Formula	System	Method	Remark	Initial-state chemical shift of the O 1s binding energy from its mean in the defect-free film [eV]	Change in the atom's initial-state O 1s binding energy on introducing the defect [eV]
amorphous In-Ga-Zn oxide (In:Ga:Zn = 1:3:6)	O atom (bonded to 1 In, 1 Ga and 2 Zn; 2.59 Å from the defect) at interstitial H (charge +1; as a hydroxyl; nearest metals Zn at 2.5 Å, Zn at 2.5 Å, Zn at 2.5 Å, In at 2.6 Å and Zn at 3.1 Å)	r2SCAN	not checked against measurements; a learned potential made the glass; without the cell's charged background, about 0.2 eV higher per unit of positive charge; with the core hole its sign may differ	-0.05	0.14
amorphous 10:1:1 indium-gallium-zinc oxide	O atom (neighbours In at 2.17 Å (which has 5 O), In at 2.18 Å (7 O), In at 2.23 Å (5 O), In at 2.32 Å (6 O); 2.79 Å from the defect) at an O vacancy holding one H (charge +1; as H on metal; the missing O was bonded to 3 In; nearest metals In at 2.1 Å, In at 2.2 Å, In at 2.3 Å, In at 3.5 Å and In at 3.8 Å)	r2SCAN	not checked against measurements; a learned potential made the glass; without the cell's charged background, about 0.2 eV higher per unit of positive charge; with the core hole its sign may differ	0.32	0.40
a-In-Zn-O (cation ratio In:Zn = 2:1)	O atom (bonded to 2 In and 1 Zn; 3.22 Å from the defect) at an O vacancy (charge +2; the missing O was bonded to 3 In and 1 Zn; nearest metals Zn at 1.9 Å, In at 2.1 Å, In at 2.4 Å, In at 2.9 Å and In at 3.3 Å)	r2SCAN	not checked against measurements; a learned potential made the glass; includes a lasting rearrangement of the glass; without the cell's charged background, about 0.2 eV higher per unit of positive charge; with the core hole its sign may differ	-0.01	0.34
a-In-Zn-O (cation ratio In:Zn = 1:1)	O atom (bonded to 3 In and 1 Zn; 3.51 Å from the defect) at interstitial H (charge +1; as a hydroxyl; nearest metals In at 2.6 Å, In at 2.6 Å, In at 2.7 Å, In at 2.8 Å and In at 2.8 Å)	r2SCAN	not checked against measurements; a learned potential made the glass; includes a lasting rearrangement of the glass; without the cell's charged background, about 0.2 eV higher per unit of positive charge; with the core hole its sign may differ	0.06	0.12
amorphous InGaZnO$_{4}$ (a-InGaZnO$_{4}$)	O atom (bonded to 3 In and 1 Ga; 3.07 Å from the defect) at interstitial H (charge -1; as H on metal; nearest metals In at 1.8 Å, In at 1.8 Å, Ga at 2.7 Å, Ga at 3.1 Å and In at 3.2 Å)	r2SCAN	not checked against measurements; a learned potential made the glass; usually not the lowest form at this charge; without the cell's charged background, about 0.2 eV higher per unit of positive charge; with the core hole its sign may differ	0.32	0.07
amorphous 5:1:6 indium-gallium-zinc oxide	O atom (bonded to 3 In and 1 Zn; 3.45 Å from the defect) at an O vacancy (charge 0; the missing O was bonded to 1 In, 1 Ga and 2 Zn; nearest metals Ga at 1.5 Å, In at 2.0 Å, Zn at 2.1 Å, Zn at 2.8 Å and Zn at 2.9 Å)	r2SCAN	not checked against measurements; a learned potential made the glass; with the core hole its sign may differ	-0.16	-0.28
amorphous 3:1:2 indium-gallium-zinc oxide	O atom (bonded to 2 In and 1 Ga; 3.43 Å from the defect) at an O vacancy (charge +2; the missing O was bonded to 1 In, 2 Ga and 1 Zn; nearest metals Zn at 2.0 Å, In at 2.1 Å, Ga at 2.2 Å, Ga at 2.3 Å and In at 3.7 Å)	r2SCAN	not checked against measurements; a learned potential made the glass; includes a lasting rearrangement of the glass; without the cell's charged background, about 0.2 eV higher per unit of positive charge; with the core hole its sign may differ	-0.08	0.33
amorphous In-Zn oxide (In:Zn = 1:5)	O atom (bonded to 1 In and 3 Zn; 3.51 Å from the defect) at an O vacancy (charge +2; the missing O was bonded to 3 In; nearest metals In at 2.1 Å, In at 2.3 Å, In at 2.9 Å, Zn at 2.9 Å and Zn at 3.1 Å)	r2SCAN	not checked against measurements; a learned potential made the glass; includes a lasting rearrangement of the glass; without the cell's charged background, about 0.2 eV higher per unit of positive charge; with the core hole its sign may differ	-0.25	-0.40
amorphous In-Ga-Zn oxide (In:Ga:Zn = 5:1:3)	O atom (bonded to 1 In, 1 Ga and 2 Zn; 3.30 Å from the defect) at an O vacancy holding one H (charge -1; as H on metal; the missing O was bonded to 2 In, 1 Ga and 1 Zn; nearest metals In at 1.8 Å, In at 1.9 Å, In at 2.7 Å, In at 3.3 Å and Ga at 3.6 Å)	r2SCAN	not checked against measurements; a learned potential made the glass; it may ionize in a larger cell; metals trap two of the electrons, and in HSE06 such forms are almost never as stable as charge +1; without the cell's charged background, about 0.2 eV higher per unit of positive charge; with the core hole its sign may differ	0.21	-0.05
amorphous 2:1:2 indium-gallium-zinc oxide	O atom (bonded to 2 Ga and 1 Zn; 2.92 Å from the defect) at an O vacancy holding two H (charge 0; as two H on metals; the missing O was bonded to 1 In, 1 Ga and 2 Zn; nearest metals Zn at 2.0 Å, Zn at 2.0 Å, Ga at 2.5 Å, In at 2.8 Å and Zn at 3.1 Å)	r2SCAN	not checked against measurements; a learned potential made the glass; includes a lasting rearrangement of the glass; with the core hole its sign may differ	0.61	0.37
a-Ga-Zn-O (cation ratio Ga:Zn = 5:1)	O atom (bonded to 3 Ga; 2.98 Å from the defect) at an O vacancy holding one H (charge -1; as H on metal; the missing O was bonded to 3 Ga; nearest metals Ga at 1.6 Å, Ga at 1.8 Å, Ga at 2.1 Å, Ga at 3.4 Å and Ga at 3.4 Å)	r2SCAN	not checked against measurements; a learned potential made the glass; metals trap two of the electrons, and in HSE06 such forms are almost never as stable as charge +1; without the cell's charged background, about 0.2 eV higher per unit of positive charge; with the core hole its sign may differ	-0.08	0.07
amorphous 1:2:1 indium-gallium-zinc oxide	O atom (bonded to 1 In and 2 Ga; 2.11 Å from the defect) at interstitial H (charge +1; as a hydroxyl; nearest metals Ga at 2.4 Å, Zn at 2.7 Å, In at 2.7 Å, Ga at 2.8 Å and In at 3.0 Å)	r2SCAN	not checked against measurements; a learned potential made the glass; without the cell's charged background, about 0.2 eV higher per unit of positive charge; with the core hole its sign may differ	0.79	0.34
amorphous In$_{2}$O$_{3}$ (a-In$_{2}$O$_{3}$)	O atom (bonded to 3 In; 2.78 Å from the defect) at interstitial H (charge -1; as H on metal; nearest metals In at 1.8 Å, In at 2.0 Å, In at 3.1 Å, In at 3.4 Å and In at 3.4 Å)	r2SCAN	not checked against measurements; a learned potential made the glass; usually not the lowest form at this charge; includes a lasting rearrangement of the glass; without the cell's charged background, about 0.2 eV higher per unit of positive charge; with the core hole its sign may differ	-0.09	0.21
a-In-Ga-O (cation ratio In:Ga = 3:1)	O atom (bonded to 2 In and 1 Ga; 3.39 Å from the defect) at interstitial H (charge +1; as a hydroxyl; nearest metals In at 2.5 Å, In at 2.7 Å, In at 2.7 Å, In at 2.9 Å and In at 3.0 Å)	r2SCAN	not checked against measurements; a learned potential made the glass; includes a lasting rearrangement of the glass; without the cell's charged background, about 0.2 eV higher per unit of positive charge; with the core hole its sign may differ	0.12	0.12
amorphous 4:1:1 indium-gallium-zinc oxide	O atom (bonded to 3 In and 1 Ga; 3.89 Å from the defect) at interstitial H (charge -1; as a hydroxyl; nearest metals Zn at 2.3 Å, In at 2.5 Å, In at 2.6 Å, In at 2.6 Å and In at 2.8 Å)	r2SCAN	not checked against measurements; a learned potential made the glass; it may ionize in a larger cell; metals trap two of the electrons, and in HSE06 such forms are almost never as stable as charge +1; without the cell's charged background, about 0.2 eV higher per unit of positive charge; with the core hole its sign may differ	0.25	-0.40
amorphous 2:1:3 indium-gallium-zinc oxide	O atom (bonded to 1 In and 3 Zn; 2.92 Å from the defect) at an O vacancy holding two H (charge +2; as one H on metal and a hydroxyl; the missing O was bonded to 1 In and 2 Zn; nearest metals Zn at 1.9 Å, In at 2.2 Å, Zn at 2.4 Å, In at 3.1 Å and Zn at 3.6 Å)	r2SCAN	not checked against measurements; a learned potential made the glass; without the cell's charged background, about 0.2 eV higher per unit of positive charge; with the core hole its sign may differ	0.26	0.36
a-In-Zn-O (cation ratio In:Zn = 1:3)	O atom (bonded to 3 In and 1 Zn; 3.45 Å from the defect) at an O vacancy (charge 0; the missing O was bonded to 2 In and 2 Zn; nearest metals Zn at 1.5 Å, In at 1.9 Å, In at 2.4 Å, Zn at 2.6 Å and Zn at 3.0 Å)	r2SCAN	not checked against measurements; a learned potential made the glass; it may ionize in a larger cell; includes a lasting rearrangement of the glass; with the core hole its sign may differ	0.40	0.22
amorphous Ga2O3	O atom (bonded to 3 Ga; 3.61 Å from the defect) at interstitial H (charge -1; as a hydroxyl; nearest metals Ga at 2.4 Å, Ga at 2.5 Å, Ga at 2.5 Å, Ga at 2.6 Å and Ga at 2.9 Å)	r2SCAN	not checked against measurements; a learned potential made the glass; metals trap two of the electrons, and in HSE06 such forms are almost never as stable as charge +1; without the cell's charged background, about 0.2 eV higher per unit of positive charge; with the core hole its sign may differ	0.20	-0.02
amorphous 2:1:1 indium-gallium-zinc oxide	O atom (bonded to 1 In, 1 Ga and 1 Zn; 2.99 Å from the defect) at an O vacancy holding one H (charge +1; as H on metal; the missing O was bonded to 1 In, 1 Ga and 1 Zn; nearest metals Zn at 1.7 Å, In at 2.1 Å, Ga at 2.5 Å, Ga at 3.0 Å and Zn at 3.6 Å)	r2SCAN	not checked against measurements; a learned potential made the glass; includes a lasting rearrangement of the glass; without the cell's charged background, about 0.2 eV higher per unit of positive charge; with the core hole its sign may differ	0.23	0.44
amorphous 3:1:1 indium-gallium-zinc oxide	O atom (bonded to 3 In and 1 Zn; 3.28 Å from the defect) at an O vacancy holding one H (charge +1; as H on metal; the missing O was bonded to 3 In; nearest metals In at 2.0 Å, In at 2.1 Å, In at 2.2 Å, In at 3.2 Å and Ga at 3.6 Å)	r2SCAN	not checked against measurements; a learned potential made the glass; without the cell's charged background, about 0.2 eV higher per unit of positive charge; with the core hole its sign may differ	0.52	0.05
amorphous 1:1:4 indium-gallium-zinc oxide	O atom (bonded to 1 Ga and 3 Zn; 2.95 Å from the defect) at an O vacancy holding one H (charge +1; as H on metal; the missing O was bonded to 4 Zn; nearest metals Zn at 2.0 Å, Zn at 2.0 Å, Zn at 2.0 Å, Zn at 3.0 Å and Zn at 3.4 Å)	r2SCAN	not checked against measurements; a learned potential made the glass; without the cell's charged background, about 0.2 eV higher per unit of positive charge; with the core hole its sign may differ	0.42	-0.30
amorphous Ga-Zn oxide (Ga:Zn = 2:1)	O atom (bonded to 2 Ga and 1 Zn; 2.91 Å from the defect) (the higher in shift of 2 such) at an O vacancy (charge 0; the missing O was bonded to 3 Ga; nearest metals Ga at 1.6 Å, Ga at 1.7 Å, Ga at 2.4 Å, Ga at 2.8 Å and Zn at 3.1 Å)	r2SCAN	not checked against measurements; a learned potential made the glass; includes a lasting rearrangement of the glass; with the core hole its sign may differ	0.22	-0.09
a-In-Ga-O (cation ratio In:Ga = 1:5)	O atom (bonded to 3 Ga; 2.68 Å from the defect) at interstitial H (charge -1; as H on metal; nearest metals Ga at 1.5 Å, Ga at 2.8 Å, Ga at 3.1 Å, Ga at 3.3 Å and In at 3.4 Å)	r2SCAN	not checked against measurements; a learned potential made the glass; usually not the lowest form at this charge; without the cell's charged background, about 0.2 eV higher per unit of positive charge; with the core hole its sign may differ	-0.27	-0.01
amorphous 2:3:1 indium-gallium-zinc oxide	O atom (bonded to 1 In and 2 Ga; 3.01 Å from the defect) at an O vacancy (charge +2; the missing O was bonded to 1 In and 2 Ga; nearest metals In at 2.1 Å, Ga at 2.3 Å, Ga at 2.5 Å, Ga at 2.6 Å and Ga at 3.5 Å)	r2SCAN	not checked against measurements; a learned potential made the glass; without the cell's charged background, about 0.2 eV higher per unit of positive charge; with the core hole its sign may differ	0.22	0.16
amorphous 1:3:2 indium-gallium-zinc oxide	O atom (bonded to 2 In and 1 Ga; 2.77 Å from the defect) at an O vacancy holding two H (charge +2; as one H on metal and a hydroxyl; the missing O was bonded to 2 In, 1 Ga and 1 Zn; nearest metals Ga at 1.7 Å, In at 2.2 Å, Zn at 2.6 Å, In at 2.7 Å and Ga at 3.7 Å)	r2SCAN	not checked against measurements; a learned potential made the glass; without the cell's charged background, about 0.2 eV higher per unit of positive charge; with the core hole its sign may differ	0.11	0.06
a-Ga-Zn-O (cation ratio Ga:Zn = 1:1)	O atom (bonded to 1 Ga and 2 Zn; 3.19 Å from the defect) at interstitial H (charge +1; as a hydroxyl; nearest metals Zn at 2.4 Å, Zn at 2.4 Å, Zn at 2.5 Å, Ga at 2.6 Å and Ga at 2.7 Å)	r2SCAN	not checked against measurements; a learned potential made the glass; includes a lasting rearrangement of the glass; without the cell's charged background, about 0.2 eV higher per unit of positive charge; with the core hole its sign may differ	-0.44	-0.03
amorphous In-Ga oxide (In:Ga = 1:1)	O atom (bonded to 4 In; 2.80 Å from the defect) at an O vacancy holding two H (charge +2; as one H on metal and a hydroxyl; the missing O was bonded to 1 In and 2 Ga; nearest metals Ga at 1.8 Å, Ga at 1.9 Å, In at 2.4 Å, Ga at 3.4 Å and In at 3.8 Å)	r2SCAN	not checked against measurements; a learned potential made the glass; without the cell's charged background, about 0.2 eV higher per unit of positive charge; with the core hole its sign may differ	0.03	0.30
amorphous 4:2:3 indium-gallium-zinc oxide	O atom (bonded to 2 In and 1 Zn; 2.98 Å from the defect) at an O vacancy (charge 0; the missing O was bonded to 3 In and 1 Zn; nearest metals In at 1.8 Å, Zn at 1.8 Å, In at 2.5 Å, In at 3.1 Å and Zn at 3.6 Å)	r2SCAN	not checked against measurements; a learned potential made the glass; with the core hole its sign may differ	0.00	0.13